- tetragonal Cs2TlI5 in I4mm: r²SCAN+rVV10 V_zz(Cs) -1.12 ×10²¹ V/m², η_Q(Cs) 0.87, Cs quadrupolar coupling magnitude 0.093 MHz, highest nuclear quadrupole resonance frequency of cesium 0.018 MHz, V_zz(Tl) 8.57 ×10²¹ V/m², η_Q(Tl) 0.00